Computed values

compound  space group  method  remark  result
alpha-silver gallate  -  SevenNet-0 (machine-learned potential)  -  Voigt–Reuss–Hill shear modulus 39.29 GPa; Hill-averaged Young's modulus 106.9 GPa; C11 196.9 GPa; C12 80.20 GPa; C13 69.76 GPa; C33 342.2 GPa
Ba3FeNb2O9  P-3m1  SevenNet-l3i5 (machine-learned potential)  -  Voigt–Reuss–Hill shear modulus 36.33 GPa; Hill-averaged Young's modulus 99.47 GPa; C11 200.8 GPa; C12 96.19 GPa; C13 81.57 GPa; C33 219.5 GPa
Ba₃SrIn₄P₄  I4mm, no. 107  PET-MAD-S 1.6 (machine-learned potential)  -  Voigt–Reuss–Hill shear modulus 11.76 GPa; Hill-averaged Young's modulus 31.63 GPa; highest phonon frequency at q = 0 for the cell used in the calculation 322.1 1/cm; E_mix (ref. SrInP and BaInP, both P4/nmm) 11.11 meV per atom; Hill-averaged Poisson ratio 0.344; polycrystalline longitudinal sound velocity 3.272 km s⁻¹
V₉MoW  Cm, no. 8  PET-OMat-S (machine-learned potential)  -  Voigt–Reuss–Hill shear modulus 25.58 GPa; Hill-averaged Young's modulus 73.35 GPa; highest phonon frequency at q = 0 for the cell used in the calculation 258.0 1/cm; E_mix (ref. V₉Mo₂ and V₉W₂, both C2/m) 0.266 meV per atom; Hill-averaged Poisson ratio 0.433; polycrystalline longitudinal sound velocity 5.209 km s⁻¹
La₃MnGaS₇  P6₃, no. 173  r2SCAN  not the ground state  Voigt–Reuss–Hill shear modulus 29.32 GPa; Hill-averaged Young's modulus 75.28 GPa; C11 107.0 GPa; C12 35.54 GPa; C13 46.34 GPa; C33 64.23 GPa
Hf₃Mn₂Ir  P4/mmm, no. 123  MACE-MPA-0 (machine-learned potential)  -  Voigt–Reuss–Hill shear modulus 76.19 GPa; Hill-averaged Young's modulus 195.3 GPa; C11 260.8 GPa; C12 104.8 GPa; C13 95.04 GPa; C33 235.3 GPa
BaAlInPo₄  I222, no. 23  PET-MAD-S 1.6 (machine-learned potential)  -  Voigt–Reuss–Hill shear modulus 11.49 GPa; Hill-averaged Young's modulus 29.12 GPa; highest phonon frequency at q = 0 for the cell used in the calculation 288.8 1/cm; E_mix (ref. BaAl₂Po₄ and BaIn₂Po₄, both I422) 0.925 meV per atom; Hill-averaged Poisson ratio 0.267; polycrystalline longitudinal sound velocity 2.326 km s⁻¹
TiW₄  I4/m, no. 87  EAM (force field)  -  Voigt–Reuss–Hill shear modulus 129.1 GPa; Hill-averaged Young's modulus 329.7 GPa; C11 408.3 GPa; C12 149.4 GPa; C13 170.7 GPa; C33 417.1 GPa
MgAlSbTe  Cm, no. 8  PET-OMat-S+D3(BJ) (machine-learned potential)  -  Voigt–Reuss–Hill shear modulus 18.08 GPa; Hill-averaged Young's modulus 47.75 GPa; Hill-averaged Poisson ratio 0.321; polycrystalline longitudinal sound velocity 4.121 km s⁻¹; transverse sound velocity vt of the polycrystalline aggregate 2.117 km s⁻¹; Debye characteristic temperature from elastic data 224.8 K
LuSc3In2F14  Imm2  SevenNet-0 (machine-learned potential)  -  Voigt–Reuss–Hill shear modulus 33.08 GPa; Hill-averaged Young's modulus 85.98 GPa; highest phonon frequency at q = 0 for the cell used in the calculation 544.3 1/cm; E_mix (ref. Sc₂InF₇ and Lu₂InF₇, both Cmmm) 0.536 meV per atom; Hill-averaged Poisson ratio 0.299; polycrystalline longitudinal sound velocity 5.157 km s⁻¹
Zr₄GeC₂As  P6̄m2, no. 187  PET-OMat-S (machine-learned potential)  -  Voigt–Reuss–Hill shear modulus 84.13 GPa; Hill-averaged Young's modulus 211.6 GPa; C11 234.9 GPa; C12 91.66 GPa; C13 103.3 GPa; C33 244.5 GPa
Co4Hf2Si3Ge  Amm2  SevenNet-l3i5 (machine-learned potential)  -  Voigt–Reuss–Hill shear modulus 54.43 GPa; Hill-averaged Young's modulus 148.6 GPa; highest phonon frequency at q = 0 for the cell used in the calculation 457.9 1/cm; E_mix (ref. Co₂HfSi₂ and Co₂HfGe₂, both I4/mmm) -10.05 meV per atom; Hill-averaged Poisson ratio 0.365; polycrystalline longitudinal sound velocity 5.301 km s⁻¹
Nb₂Co₃Sn  P6₃/mmc, no. 194  MACE-MPA-0 (machine-learned potential)  -  Voigt–Reuss–Hill shear modulus 61.27 GPa; Hill-averaged Young's modulus 166.8 GPa; C11 317.7 GPa; C12 142.7 GPa; C13 156.1 GPa; C33 264.9 GPa
V₃PO₇  R3m, no. 160  SevenNet-l3i5 (machine-learned potential)  -  Voigt–Reuss–Hill shear modulus 29.72 GPa; Hill-averaged Young's modulus 82.91 GPa; C11 143.6 GPa; C12 108.7 GPa; C13 124.8 GPa; C33 224.1 GPa
Mg₂SnZnO₄  Pm, no. 6  MACE-MPA-0 (machine-learned potential)  -  Voigt–Reuss–Hill shear modulus 20.82 GPa; Hill-averaged Young's modulus 57.04 GPa; Hill-averaged Poisson ratio 0.370
ZrSi₂C₃  Cm, no. 8  r2SCAN  -  Voigt–Reuss–Hill shear modulus 71.84 GPa; Hill-averaged Young's modulus 191.3 GPa; Hill-averaged Poisson ratio 0.331; polycrystalline longitudinal sound velocity 8.248 km s⁻¹; transverse sound velocity vt of the polycrystalline aggregate 4.144 km s⁻¹; Debye characteristic temperature from elastic data 602.1 K